Simulation summary

MoSe₂, P(Se) defect in a sheet, with 12.5% phosphorus by PW91 (remark: doubtful) => total spin moment ms of the cell 0.118 μ_B, maximum local spin moment 0.017 μ_B
GeSi7 (space group Amm2), As substituting for Ge, 1 in 4 by DFT-PBE => calculated widest gap in the density of states around EF 0.369 eV, calculated HOMO-LUMO gap 0.000 eV
rutile VO2 (space group P42/mnm), (100) surface, 4.6 Å film by DFT-PBE => average distance from each atom to its closest neighbor 1.803 Å, distance between the top and bottom atomic planes of the slab 4.199 Å, min. internuclear distance 1.799 Å
BeZnSTe (space group R3m), (11-20) surface, 7.8 Å film by DFT-r2SCAN => EA 3.22 eV
GaB5As6 (space group Cm), Ge substituting for As (site 5 of 6), 1 in 18 by DFT-PBE => substitutional energy 0.54 eV
ordered Ge₀.₈Si₀.₂ (space group C2/m, No. 12), Ga(Ge) defect (site 4 of 4), substitution level 1/24 by DFT (LDA) (remark: doubtful) => substitutional energy 0.08 eV
AuMo (space group R3̄m, No. 166) by EAM (force field) => atomic volume 16.6 Å³ per atom
CuInTe2 (space group I-42d), (110) surface, 4.5 Å film by PBEsol+D3 => calculated Eg^dir 1.092 eV; vs observed: bulk CuInTe2 (chalcopyrite, I-42d): band gap = 0.95 eV (298 K)
SnHfS₄ (space group Imma, No. 74) by DFT-PBE => lattice parameter along the a axis 7.324 Å, unit cell dimension b 7.428 Å, length of lattice vector c 10.62 Å, volumetric mass density 4.893 g cm⁻³, average distance from each atom to its closest neighbor 2.567 Å, mean bond length at the Sn site for 6-fold coordination 2.605 Å
SnTiSe₄ (space group P2/m, No. 10), freestanding sheet, 1-layer slab by r²SCAN+SOC (remark: doubtful: it includes the strain energy of another functional's geometry) => energy of cleavage 0.02 J/m^2
ordered Sn₀.₅Si₀.₂₅Ge₀.₂₅O₂ (space group Immm, No. 71) by DFT-PBE => average electron effective mass 0.21 m_0
WTe2 (space group Pmn21) by SevenNet-l3i5 (machine-learned potential) (remark: doubtful: it includes the strain energy of another functional's geometry) => ΔHf -0.10 eV per atom; vs observed: formation enthalpy = -38 kJ/mol (single crystal, 298.15 K, fluorine combustion calorimetry)